{"formula": "hexagonal Rh", "sg": "P63/mmc", "case": "biaxially strained by -2% in the (0001) plane", "xc": "r2SCAN meta-GGA", "ρλ along the c-axis [10⁻¹⁶ Ω m²]": 3.262, "strain energy [meV per atom]": 20.75, "avg. in-plane stress (+ = tension) [GPa]": -13.05}
{"formula": "Hf4RhCu", "sg": "P4/mmm", "xc": "r2SCAN meta-GGA", "ρλ along the c-axis [10⁻¹⁶ Ω m²]": 28.83}
{"formula": "tetragonal Nb2MoZn", "sg": "P4/mmm", "xc": "r2SCAN meta-GGA", "ρλ along the c-axis [10⁻¹⁶ Ω m²]": 18.93}
{"formula": "rhombohedral PtCuAl4", "sg": "R-3m", "xc": "r2SCAN meta-GGA", "ρλ along the c-axis [10⁻¹⁶ Ω m²]": 10.38}
{"formula": "YCo2Si2", "sg": "I4/mmm", "xc": "DFT (PBEsol)", "ρλ along the c-axis [10⁻¹⁶ Ω m²]": 10.61}
{"formula": "tetragonal Ni2As", "sg": "P4/nmm", "case": "keeping the Cu2As lattice", "xc": "DFT (PBEsol)", "ρλ along the c-axis [10⁻¹⁶ Ω m²]": 10.20}
{"formula": "theta-Al2Cu", "sg": "I4/mcm", "xc": "r2SCAN meta-GGA", "ρλ along the c-axis [10⁻¹⁶ Ω m²]": 6.906}
{"formula": "PtNiGe", "sg": "P4/nmm", "xc": "r2SCAN meta-GGA", "ρλ along the c-axis [10⁻¹⁶ Ω m²]": 35.40}
{"formula": "tetragonal Sn2CuIn", "sg": "P4/mmm", "case": "keeping the Ag2CuIn lattice", "xc": "r2SCAN meta-GGA", "ρλ along the c-axis [10⁻¹⁶ Ω m²]": 6.609}
{"formula": "hexagonal close-packed Sn", "xc": "AM05", "ρλ along the c-axis [10⁻¹⁶ Ω m²]": 6.478}
{"formula": "2H-Au", "xc": "r2SCAN meta-GGA", "ρλ along the c-axis [10⁻¹⁶ Ω m²]": 8.936}
{"formula": "tetragonal TaNi2B2", "sg": "I4/mmm", "case": "keeping the HfNi2B2 lattice", "xc": "r2SCAN meta-GGA", "ρλ along the c-axis [10⁻¹⁶ Ω m²]": 5.344}
{"formula": "hexagonal SrPt3Al2", "sg": "P6/mmm", "case": "keeping the LaPt3Al2 lattice", "xc": "DFT (PBEsol)", "ρλ along the c-axis [10⁻¹⁶ Ω m²]": 7.363}
{"formula": "tetragonal La2AlTe", "sg": "P4/mmm", "xc": "DFT (PBEsol)", "ρλ along the c-axis [10⁻¹⁶ Ω m²]": 18.02}
{"formula": "tetragonal YSc2Ni3", "sg": "P4/mmm", "case": "keeping the YSc2Pd3 lattice", "xc": "DFT (PBEsol)", "ρλ along the c-axis [10⁻¹⁶ Ω m²]": 9.519}
{"formula": "tetragonal WMoRu", "sg": "P4/nmm", "case": "keeping the NbMoRu lattice", "xc": "DFT (PBEsol)", "ρλ along the c-axis [10⁻¹⁶ Ω m²]": 29.62}
{"formula": "tetragonal Nb3Ru2Cu", "sg": "P4/mmm", "xc": "DFT (PBEsol)", "ρλ along the c-axis [10⁻¹⁶ Ω m²]": 10.57}
{"formula": "tetragonal Zn4Si", "sg": "I-42m", "case": "keeping the Au4Si lattice", "xc": "DFT (PBEsol)", "ρλ along the c-axis [10⁻¹⁶ Ω m²]": 7.170}
{"formula": "trigonal Cu3AuInSn", "sg": "P3m1", "xc": "r2SCAN meta-GGA", "ρλ along the c-axis [10⁻¹⁶ Ω m²]": 11.98}
{"formula": "YNiCuSi2", "sg": "I-4m2", "xc": "r2SCAN meta-GGA", "ρλ along the c-axis [10⁻¹⁶ Ω m²]": 8.439}
{"formula": "trigonal Sc3PtZn2", "sg": "P-3m1", "xc": "r2SCAN meta-GGA", "ρλ along the c-axis [10⁻¹⁶ Ω m²]": 16.27}
{"formula": "hexagonal La2InCuSi2", "sg": "P-6m2", "xc": "DFT (PBEsol)", "remark": "doubtful: two programs disagree under PBEsol", "ρλ along the c-axis [10⁻¹⁶ Ω m²]": 51.72}
{"formula": "BaSi2", "sg": "P63/mmc", "xc": "r2SCAN meta-GGA", "ρλ along the c-axis [10⁻¹⁶ Ω m²]": 28.94}
{"formula": "tetragonal CoGa2", "sg": "P4/mmm", "xc": "r2SCAN meta-GGA", "ρλ along the c-axis [10⁻¹⁶ Ω m²]": 16.20}